DFT results

DFT-r2SCAN gives a (111)-oriented B2 Fe5 surface in No. 65 (terminated by B over Fe) a Fe magnetic moment (topmost sites, within atomic spheres) of 2.43 Bohr magnetons.
DFT-r2SCAN predicts that Ag6Mo10O33 in P-1 has a heat of formation of -1.74 eV atom⁻¹.
r2SCAN with HSE06 band edges predicts that a La-on-Ta antisite in La1 O9 Ta3 in No. 12 (site 4i at 0.25 0 0.73, in the growth that favours it most) has a formation energy for E_F in the middle of the band gap of 3.32 eV.
r2SCAN+rVV10 gives a (100)-oriented chromium difluoride dioxide surface in No. 14 (terminated by O over O and Cr) a shift of the outer O atoms toward the vacuum, relative to the slab midplane of 0.02 Å.